| Compound | Space group | Method | Result |
|---|---|---|---|
| Ba₂ThUS₆ | P2₁/c, no. 14 | r2SCAN+rVV10 | V_zz at the Ba nucleus -5.00 ×10²¹ V/m²; η_Q(Ba) 0.15; absolute value of the nuclear quadrupole coupling constant of barium 28.5 MHz; position of the highest-frequency peak in the barium NQR spectrum 14.3 MHz; V_zz at the Th nucleus -4.32 ×10²¹ V/m²; η_Q(Th) 0.90 |
| Fe3B7O13I | R3c | r2SCAN+U | V_zz at the Fe nucleus 15.2 ×10²¹ V/m²; η_Q(Fe) 0.70; V_zz at the I nucleus 3.25 ×10²¹ V/m²; η_Q(I) 0.22; absolute value of the nuclear quadrupole coupling constant of iodine 54.0 MHz; position of the highest-frequency peak in the iodine NQR spectrum 16.0 MHz |
| Pb2CdTeO6 | C2/c | DFT-r2SCAN | V_zz at the Pb nucleus -11.0 ×10²¹ V/m²; η_Q(Pb) 0.31; V_zz at the Cd nucleus 4.04 ×10²¹ V/m²; η_Q(Cd) 0.68; V_zz at the Te nucleus -3.85 ×10²¹ V/m²; η_Q(Te) 0.75 |
| La₅Co₂Ag | I4/mcm, no. 140 | DFT-r2SCAN | V_zz at the Co nucleus 3.24 ×10²¹ V/m²; η_Q(Co) 0.28; absolute value of the nuclear quadrupole coupling constant of cobalt 33.0 MHz; position of the highest-frequency peak in the cobalt NQR spectrum 7.01 MHz; V_zz at the Ag nucleus -4.38 ×10²¹ V/m²; η_Q(Ag) 0.93 |